Q: What does r2SCAN+rVV10 give for AuCAs (Pm)?
A: The formation energy ΔEcp relative to the most competing phases is 45 meV/atom and the D(EF) is 0.16 per eV per atom.

Task: estimate the DFT (LDA) result for Ti2B (I4/mcm) (compare: mixture).
Answer: V0 (LDA) 11.92 Å^3/atom and energy of formation ΔEf (DFT-LDA) -0.428 eV per atom

Q: What does AFQMC on cohesion (against r2SCAN+rVV10) give for Sc2S3 (C2/m)?
A: The change in cohesive energy on going from DFT to auxiliary-field QMC is -0.18 eV per atom.

Q: What does DFT-r2SCAN give for NiGaAl(110) surface (F-43m) (NSP calculation)?
A: The vacuum work function is 4.62 eV.

Task: estimate the r2SCAN+rVV10 result for Cr2InAs3 (R3m).
Answer: E_f -0.22 eV per atom

Q: What does r2SCAN+rVV10 give for ZnGa2SiS6 (P63/mcm)?
A: The E_f is -0.60 eV per atom.

Q: What does r2SCAN+rVV10 give for Al2BiSb (P2)?
A: The mass per unit volume is 5.78 g/cm^3, the formation energy ΔEcp relative to the most competing phases is 85 meV/atom, the energy of cohesion is 3.24 eV per atom and the D(EF) is 0.18 per eV per atom.

Q: What does r2SCAN+rVV10 give for Ni2TeS2 (P4/mmm)?
A: The atomic volume is 18.6 Å^3/atom.

Task: estimate the DFT-HSE06 result for AcNbO4 (I41/a).
Answer: computed direct band gap 6.07 eV

Task: estimate the r2SCAN+U result for Cu4V3O8 (R3).
Answer: computed direct band gap 1.19 eV

Task: estimate the DFT-r2SCAN result for BaCu3SbO5 (P2221).
Answer: net magnetic moment μ 0.00 Bohr magnetons per atom

Task: estimate the DFT-r2SCAN result for Na3HgBiO(110) surface (Cmcm).
Answer: vacuum work function 3.04 eV

Q: What does r2SCAN+rVV10 give for SrLaPt (Pmmn)?
A: The mass per unit volume is 6.38 g/cm^3, the formation energy ΔEcp relative to the most competing phases is 36 meV/atom, the energy of cohesion is 4.89 eV per atom and the D(EF) is 0.75 per eV per atom.

Q: What does DFT-PBEsol give for CaNiPd2(212) surface (P4/mmm)?
A: The surface energy σ is 0.99 J/m².

Q: What does DFT-r2SCAN give for SrCuAsF7 (P21/m)?
A: The atomic volume is 15.6 Å^3/atom.

Task: estimate the r2SCAN+rVV10 result for CaC2As2 (Pm).
Answer: computed band gap 0.00 eV

Q: What does DFT-r2SCAN give for ScNi2B2C (I4/mmm)?
A: The atomic volume is 10.0 Å^3/atom.

Task: estimate the r2SCAN+U result for LiYVO4 (Pbcm).
Answer: bulk modulus B 130 GPa

Q: What does DFT-r2SCAN give for Hf7Fe6Ge6H8 (I4/mmm)?
A: The mass per unit volume is 10.42 g/cm^3, the formation energy ΔEcp relative to the most competing phases is 38 meV/atom, the energy of cohesion is 4.66 eV per atom and the D(EF) is 0.26 per eV per atom.

Task: estimate the DFT-r2SCAN result for MoAl2 (P6222) (no spin).
Answer: computed band gap 0.00 eV
Experimentally, MoAl2 (phase not stated) has a band gap of 0 eV (metallic, no gap).

Task: estimate the DFT-r2SCAN result for In3C2 (P321).
Answer: atomic volume 21.0 Å^3/atom

Q: What does r2SCAN+rVV10 give for Li3BaCuTe3(012) surface (Pmm2)?
A: The surface energy σ is 0.39 J/m².

Task: estimate the DFT-r2SCAN result for NaCl-type ThN.
Answer: electron mean free path–resistivity product λρ_0 9.0 10⁻¹⁶ Ω m², best-axis ρλ product 9.0 10⁻¹⁶ Ω m², resistivity × electron MFP, worst axis 9.0 10⁻¹⁶ Ω m² and spin polarization P of the electric current (P < 0 for minority spin) 0.00 %

Task: estimate the DFT-r2SCAN result for Si3O4 (P4/nmm).
Answer: atomic volume 18.6 Å^3/atom